MoCl5 adsorbed on a full inhibitor layer of pivalic acid (bound by tBuCOOH + OH* → C5H9O2* + H2O; 2.8 per nm²) on amorphous SiO2 with 4.1 OH per nm² (1.45 nm² cell, gas at 10 Pa) was studied in transition-state theory on optB88-vdW//r2SCAN+rVV10 (remark: not checked against measurements; one patch of a glass that a learned potential made; the slab has a lower form; with estimated vibrations), where its log10 θeq of the intact molecule at 400 °C, neglecting reactions equals -5.6.

RuO4 adsorbed on a full inhibitor layer of methanethiol (bound by MeSH → CH3S* + ½ H2; 6.3 per nm²) on bare Ru(0001) slab (surface cell area 1.57 nm², p = 10 Pa) was studied in transition-state theory on rev-vdW-DF2//r2SCAN+rVV10 (remark: not checked against measurements; the adsorbed precursor is ionized, so this holds only at about one per cell; with estimated vibrations), where its log10 θeq of the intact molecule at 250 °C, neglecting reactions equals -0.3.

Within transition-state theory on ωB97M-V//r2SCAN+rVV10, acetic acid adsorbed on non-crystalline Si3N4 with 4.3 surface NH2 and 4.3 surface NH per square nanometer (surface cell area 1.16 nm², p = 10 Pa) (remark: not checked against measurements; one patch of a glass that a learned potential made; the slab has a lower form) is found to have a log10 θeq of the intact molecule at 250 °C, neglecting reactions of -5.3.

Bis(cyclopentadienyl)dimethylhafnium adsorbed on bare W(110) slab (surface cell area 1.13 nm², p = 10 Pa) was studied in transition-state theory on r2SCAN+rVV10 (remark: the adsorbed molecule has a nearly broken bond), where its log10 θeq of the intact molecule at 250 °C, neglecting reactions equals 0.0.

Within transition-state theory on rev-vdW-DF2//r2SCAN+rVV10, MoO2Cl2 adsorbed on a full inhibitor layer of ethanethiol (bound by EtSH → C2H5S* + ½ H2; 5.0 per nm²) on pristine (100) surface of TiN (surface cell area 1.78 nm², p = 10 Pa) (remark: not checked against measurements; with estimated vibrations) is found to have a log10 θeq of the intact molecule at 400 °C, neglecting reactions of -11.6.

Within transition-state theory on r2SCAN+rVV10, bis(ethylcyclopentadienyl)ruthenium adsorbed on chlorinated monoclinic HfO2(-111), with 2.3 terminal Cl and 6.9 bridging Cl per nm² (1.31 nm² cell, gas at 10 Pa) (remark: not checked against measurements; includes the strain of a crowded layer) is found to have a log10 θeq of the intact molecule at 250 °C, neglecting reactions of -7.4.

Within transition-state theory on HSE06-D3(BJ)//r2SCAN+rVV10, butanethiol adsorbed on amorphous TiO2 surface bearing 4.1 OH groups per nm² (surface cell area 1.46 nm², p = 10 Pa) (remark: not checked against measurements; one patch of a glass that a learned potential made) is found to have a log10 θeq of the intact molecule at 250 °C, neglecting reactions of -2.2.

Mo(CO)6 adsorbed on a full inhibitor layer of C6H6 (bound by C6H6 → C6H5* + ½ H2; 2.6 per nm²), less one molecule per cell, on bare Mo(110) slab (surface cell area 1.54 nm², p = 10 Pa) was studied in transition-state theory on rev-vdW-DF2//r2SCAN+rVV10 (remark: not checked against measurements; the adsorbed molecule has taken so much charge that it has all but reacted; with estimated vibrations), where its log10 θeq of the intact molecule at 250 °C, neglecting reactions equals 0.0.